* Lu3Ni2Ir4B3 (C222, orthorhombic): r2SCAN meta-GGA D_calc 13.90 g/cm^3, cohesive energy per atom 6.51 eV per atom, density of states at the Fermi energy 0.49 per eV per atom
* Zr2Nb6C7 (P4332, cubic): r2SCAN meta-GGA D_calc 7.28 g/cm^3, E_compound − E_competing phases 2 meV/atom, cohesive energy per atom 7.68 eV per atom, density of states at the Fermi energy 0.26 per eV per atom
* BaCaZr2O6 (Imm2, orthorhombic): r2SCAN meta-GGA D_calc 5.41 g/cm^3, E_compound − E_competing phases 44 meV/atom, cohesive energy per atom 6.81 eV per atom
* In5Sn3 (P21/m, monoclinic): r2SCAN meta-GGA D_calc 5.95 g/cm^3, cohesive energy per atom 2.68 eV per atom, density of states at the Fermi energy 0.232 per eV per atom
* KSn2As2 (R-3m): r2SCAN meta-GGA D_calc 4.96 g/cm^3, E_compound − E_competing phases 16 meV/atom, cohesive energy per atom 2.98 eV per atom, density of states at the Fermi energy 0.33 per eV per atom
* Pd2PtTl (I4/mmm, tetragonal): r2SCAN meta-GGA D_calc 15.29 g/cm^3, E_compound − E_competing phases 30 meV/atom, cohesive energy per atom 4.16 eV per atom, density of states at the Fermi energy 0.40 per eV per atom
* RbTaWO6 (Imma, orthorhombic): r²SCAN+rVV10 D_calc 6.58 g/cm^3, E_compound − E_competing phases 9 meV/atom, cohesive energy per atom 6.57 eV per atom
* TbNbO4 (C2/c): r2SCAN meta-GGA D_calc 7.04 g/cm^3, E_compound − E_competing phases -120 meV/atom
* ScO(OH)·H2O (Pmn21): r²SCAN+D4 D_calc 2.15 g/cm^3; vs lab value: Sc(OH)3 (Im-3): density 2.65 g/cm³
* Ti7C4O4 (P-3m1, trigonal): r²SCAN+rVV10 D_calc 4.80 g/cm^3, E_compound − E_competing phases 94 meV/atom, cohesive energy per atom 7.06 eV per atom, density of states at the Fermi energy 0.41 per eV per atom
* KNa2Ni2N2 (Immm): r²SCAN+rVV10 D_calc 3.14 g/cm^3, E_compound − E_competing phases 45 meV/atom, cohesive energy per atom 3.39 eV per atom, density of states at the Fermi energy 0.27 per eV per atom
* KTeO2F (P21/m, monoclinic): r2SCAN meta-GGA D_calc 3.57 g/cm^3, E_compound − E_competing phases 112 meV/atom, cohesive energy per atom 3.65 eV per atom
* beta-GaSe (P63/mmc): r²SCAN+D4 D_calc 5.01 g/cm^3, E_compound − E_competing phases -91 meV/atom; vs lab value: density 5.03 g/cm³ (hexagonal)
* Cu2BeF6 (Pnma, orthorhombic): r²SCAN+rVV10 D_calc 4.20 g/cm^3, cohesive energy per atom 4.30 eV per atom
* InSb2Se4Cl (C2/m, monoclinic): r²SCAN+rVV10 D_calc 5.66 g/cm^3, E_compound − E_competing phases 35 meV/atom, cohesive energy per atom 3.08 eV per atom
* KNa7Be4I16 (Pm, monoclinic): r²SCAN+rVV10 D_calc 3.76 g/cm^3, E_compound − E_competing phases 21 meV/atom, cohesive energy per atom 2.82 eV per atom